r2SCAN gives Sc2GeS in I-42d a computed Eg^dir of 0.631 eV.
HISS gives Cd2Sn2S3Se in Cm (using the Pb2Sn2S3Se cell parameters) a computed Eg^dir of 1.802 eV.
rSCAN predicts that Al4P3As in P-4m2 (ε_biax = +2% in the (001) plane, all other strains zero) has a computed Eg^dir of 1.814 eV.
LDA predicts that LiSnBr3 in P21/m (+1.12% shear strain between [100] and [010]) has a computed Eg^dir of 2.584 eV.
HSE06 gives NaLiCdO2 in C2/m (+0.75% (001) biaxial strain) a computed Eg^dir of 2.433 eV, a strain energy per atom of 0.590 meV per atom and a direction-averaged in-plane stress σip (positive for tension) of 0.931 GPa.
WC gives MgZn2As2 in P-3m1 (on the lattice of MgZn2P2) (remark: doubtful: the gap is so narrow that the bands may be crossed or inverted) a computed Eg^dir of 1.085 eV.
HISS predicts that RbK4AuP2 in R-3m has a computed Eg^dir of 2.197 eV.
mBJ predicts that GaAl2As2Sb in I-4m2 (at 3 GPa) has a computed Eg^dir of 1.831 eV.
HSE06 predicts that copper thiogallate in Cc has a computed Eg^dir of 2.181 eV. In the lab, CuGaS2 (chalcopyrite, I-42d) shows a band gap of 2.43 eV (300 K).
r2SCAN gives In2Ga2AlAs5 in I-4m2 a computed Eg^dir of 0.751 eV.
r2SCAN predicts that PbCd4Te2Se3 in Cm has a computed Eg^dir of 1.808 eV.
GW (G0W0@HSE06) predicts that InSnS3 in P-31m (using the InGeS3 cell parameters) has a computed Eg^dir of 2.221 eV.
B3PW91 gives ScWN3 in P21/m (on the lattice of YWN3) a computed Eg^dir of 2.743 eV.
PBEsol+D3(BJ) gives InAl3N4 in Amm2 a computed Eg^dir of 1.886 eV.
r²SCAN-L predicts that Ca2Y4SO7 in R3m has a computed Eg^dir of 3.711 eV.
r2SCAN gives Ba3SrAg4Se6 in Cm (-1.5% (100) biaxial strain) a computed Eg^dir of 1.499 eV.